Computed values

According to r2SCAN meta-GGA, the (100) surface of MgHg4Se5 in I-4m2 (6.5 Å film) has a surface formation energy of 0.28 J/m².
At the HSE06 hybrid DFT level, the point defect Cd_Al (next to 5 Al and 6 Cu) in η2-CuAl in C2/m (1 in every 15 substituted) shows an energy of substitution of 0.51 eV.
According to SOGGA11, Ni substituting for Pt in YPt2B in P3212 (1 in 18) has a calculated HOMO-LUMO gap of 0.000 eV.
At the r2SCAN meta-GGA level, Rb2KAg3C6 in C2/m shows a heat of formation of 0.26 eV atom⁻¹.
According to GGA-PBEsol, the (11-20) surface of CsSrBr3 in R3c (4.2 Å film) has an electron affinity χ of 2.22 eV.
At the r2SCAN meta-GGA level, Pd4Hg3 in Immm shows an atomic volume of 17.1 Å³/atom.
According to r2SCAN meta-GGA, Hf2MoPt in Fm-3m has a lattice constant a of 6.568 Å.
According to DFT-LDA, the point defect Mg_Si× in Mg₄BaGeSi₂ in P4/mmm (32-atom supercell) has a DOS within ~0.4 eV of E_F of 0.216 states/eV per atom.
At the rVV10 level, a (101)-oriented surface of TlNi₂Se₂ in I4/mmm (3.7 Å slab) (remark: doubtful: it includes the strain energy of another functional's geometry) shows a surface formation energy of 0.53 J/m².
According to r2SCAN meta-GGA, the point defect P_Te (next to 6 Ca) in Ca₂SrTe₃ in P3̄m1 (8.33% P doping) (remark: doubtful: differences from other cells or methods may come from unequal k-meshes, smearings or other settings) has a largest on-site spin moment of 0.608 μ_B.
At the HSE06 hybrid DFT level, the point defect Te_Sn in SnCa₂O₄ in Pbam (1 in every 8 substituted) shows a calculated maximum gap around the Fermi energy of 2.563 eV and a calculated HOMO-LUMO gap of 2.563 eV. Experiment gives undoped SnCa2O4 (Pbam) a band gap of 5.05 eV.
At the r2SCAN+D3(BJ) level, the (11-20) surface of Nb4ZnSnC2 in P-6m2 (6.3 Å film) shows a surface formation energy of 2.53 J/m².
At the r2SCAN meta-GGA level, the point defect Fᵢ× in HgAg₂Se₂ in C2/m (35-atom supercell) shows a calculated maximum gap around the Fermi energy of 0.976 eV and a calculated HOMO-LUMO gap of 0.000 eV.
At the r2SCAN+D4 level, the point defect V_P× in GaIn₃P₂As₂ in Fmm2 (32-atom supercell) shows a calculated maximum gap around the Fermi energy of 0.532 eV and a calculated HOMO-LUMO gap of 0.000 eV.
According to PET-OMat-S (machine-learned potential), Na₂KP in Fm3̄m has a B_0 of 22 GPa.
According to HSE06 hybrid DFT, the point defect Ni_Zn (12-fold site) in C14 Zn₂Ti in P6₃/mmc (1 in every 24 substituted) has a DOS within ~0.4 eV of E_F of 0.361 states/eV per atom, a spin polarization P close to the Fermi level of -4.34 %, a total spin moment per cell of 18.57 μ_B and a largest on-site spin moment of 1.345 μ_B.
According to HSE06 hybrid DFT, CsRbLi2Mo2O8 in P3 has a crystallographic density D_x of 3.423 g/cm³, an average nearest-neighbor distance ⟨d_NN⟩ of 1.960 Å, a lattice constant a of 5.661 Å, a lattice parameter c of 9.652 Å, an average bond length from Rb to its 3 closest atoms of 2.951 Å and an average bond length from Cs to its 3 closest atoms of 3.073 Å.
According to PBEsol+DMFT, Pd₅CoFe₆ in Immm has a maximum PM-phase persistent d-shell moment of 2.629 μ_B and a maximum short-time (τ = 0) d-shell moment of 2.821 μ_B.
At the HSE06 hybrid DFT level, SnAg₂SeTe₂ in Cmc2₁ shows an electron effective mass m* of 0.08 m_0.
At the r2SCAN meta-GGA level, a (010)-oriented surface of Zn₅Pd₆Mg in Cmmm (6.1 Å slab) shows a workfunction of 4.51 eV.
At the r2SCAN0+SOC level, the point defect Se_Pb in pyrite-type PbO₂ (1 in every 8 substituted) (remark: doubtful) shows a calculated maximum gap around the Fermi energy of 0.475 eV and a calculated HOMO-LUMO gap of 0.475 eV. Experimentally, undoped PbO2 (β, P42/mnm) has an optical gap of 1.7 eV.
At the DFT-LDA level, the point defect V_Cs× (11-fold site) in CdCs₃Br₅ in I4/mcm (36-atom supercell) shows a total spin moment per cell of 0.998 μ_B and a largest on-site spin moment of 0.177 μ_B.
At the r2SCAN+D3(BJ) level, TiZr₃S₄Se₄ in Cm shows a heat of formation of -1.64 eV atom⁻¹.
At the GAM level, the point defect Ti_Mo× (next to 6 Mo and 2 Ti) in Mo₈Ti in I4/mmm (Ti-rich limit, 27-atom supercell) (remark: doubtful: it includes the strain energy of another functional's geometry) shows an energy of formation of -0.16 eV.